| Compound | Space group | System | Functional | Remark | Result |
|---|---|---|---|---|---|
| 4H-SiC | - | Ti dopant on a Si site next to a C interstitial, 4H polytype, charge -1, spin 1/2, on the quasi-cubic site of Si, about Cs symmetry, nucleus: Si with 4 C at 1.71 to 1.87 Å, 1.71 Å from the atom with the most spin | HSE06 | - | net spin within the atom's Voronoi cell 0.009 electrons; site-projected net spin of s character (PAW sphere) -0.003 electrons; integrated p spin density inside the atomic PAW sphere -0.008 electrons; atomic d spin population ρd (PAW sphere) 0.012 electrons |
| monoclinic HfO2 | - | Hg dopant on a Hf site, charge -3, spin 1/2, about C1 symmetry, nucleus: Hg with 6 O at 2.28 to 2.59 Å, part of the defect and with the most spin | DD-PBE0 on HSE06 geometries | this charge is never the stable one | net spin within the atom's Voronoi cell 0.450 electrons |
| zinc-blende GaP | F-43m | Mn on Ga's site, charge 0, spin 2, about C3v symmetry, nucleus: Ga with 4 P at 2.36 to 2.37 Å, 3.82 Å from the atom with the most spin, mean of 3 alike | DD-PBE0 on HSE06 geometries | - | net spin within the atom's Voronoi cell 0.004 electrons |
| HfSiO4 | I41/amd | F on O's site next to P on Si's site, charge -1, spin 1/2, about C1 symmetry, nucleus: F with 2 Hf at 2.06 to 2.21 Å and 1 O at 2.36 Å, part of the defect, 2.65 Å from the atom with the most spin | HSE06 | this charge is never the stable one | net spin within the atom's Voronoi cell 0.030 electrons; site-projected net spin of s character (PAW sphere) 0.002 electrons; integrated p spin density inside the atomic PAW sphere 0.006 electrons |
| α-Al2O3 | R-3c | Hf on Al's site next to Y on Al's site, charge 0, spin 1/2, about C3 symmetry, nucleus: Hf with 6 O at 2.04 to 2.14 Å, part of the defect and with the most spin | DD-PBE0 on HSE06 geometries | - | net spin within the atom's Voronoi cell 0.535 electrons |
| ordered Hf0.5Zr0.5O2 | Pc, No. 7 | Ag dopant on a Hf site, polar orthorhombic phase, Hf and Zr in alternate (001) planes, charge +1, spin 1, about C1 symmetry, nucleus: Zr with 7 O at 2.02 to 2.26 Å, 4.37 Å from the atom with the most spin | PBEsol on HSE06 geometries | a lower, rearranged state exists | net spin within the atom's Voronoi cell -0.009 electrons |
| hexagonal La2O3 | P-3m1 | vacancy of O next to interstitial H, charge -3, spin 1, on the O site with 4 La at a mean 2.39 Å, about C3v symmetry, nucleus: La with 7 O at 2.34 to 2.76 Å, 4.02 Å from the atom with the most spin, mean of 6 alike | PBEsol on HSE06 geometries | not fully relaxed | net spin within the atom's Voronoi cell 0.006 electrons |
| diamond cubic Si | Fd-3m | Au on Si's site next to interstitial vanadium (V, which isn't a vacancy), charge -1, spin 3/2, about C3v symmetry, nucleus: V with 9 Si at 2.49 to 2.72 Å and 1 Au at 2.61 Å, part of the defect and with the most spin | r2SCAN on HSE06 geometries | sensitive to the k-mesh | net spin within the atom's Voronoi cell 2.244 electrons |
| baddeleyite (ZrO2) | - | Cl dopant on an O site next to a Ga dopant on a Zr site, charge -1, spin 1/2, on the O site with 3 Zr at a mean 2.09 Å, about C1 symmetry, nucleus: Zr with 7 O at 2.07 to 2.27 Å, 3.18 Å from the atom with the most spin | HSE06 | this charge is never the stable one | net spin within the atom's Voronoi cell 0.173 electrons; site-projected net spin of s character (PAW sphere) 0.012 electrons; integrated p spin density inside the atomic PAW sphere 0.001 electrons; atomic d spin population ρd (PAW sphere) 0.120 electrons; f component of the site's PAW-sphere spin magnetisation 0.001 electrons |
| rutile SnO2 | - | Cd dopant on a Sn site, charge -1, spin 1/2, about C2h symmetry, nucleus: Sn with 6 O at 1.99 to 2.08 Å, 2.04 Å from the atom with the most spin, mean of 2 alike | r2SCAN on HSE06 geometries | - | net spin within the atom's Voronoi cell -0.002 electrons |
| GaN | - | Ca dopant on a Ga site next to a Mg dopant on a Ga site, charge 0, spin 1, about C1 symmetry, nucleus: Ga with 4 N at 1.92 to 1.95 Å, 1.93 Å from the atom with the most spin | PBEsol on HSE06 geometries | - | net spin within the atom's Voronoi cell -0.002 electrons |
| zinc-blende SiGe | F-43m | B on Ge's site next to interstitial F, an ordered alloy, charge -1, spin 1/2, about Cs symmetry, nucleus: Ge with 1 F at 2.24 Å and 3 Si at 2.35 to 2.36 Å, with the most spin | DD-PBE0 on HSE06 geometries | this charge is never the stable one; probably depends on the cell's size | net spin within the atom's Voronoi cell 0.270 electrons |
| AlN | - | Ge dopant on an Al site next to a Zr dopant on an Al site, charge -1, spin 1/2, about Cs symmetry, nucleus: Zr with 4 N at 2.01 to 2.28 Å and 1 Ge at 2.60 Å, part of the defect and with the most spin | HSE06 | - | net spin within the atom's Voronoi cell 0.478 electrons; site-projected net spin of s character (PAW sphere) 0.030 electrons; atomic d spin population ρd (PAW sphere) 0.301 electrons; f component of the site's PAW-sphere spin magnetisation 0.001 electrons |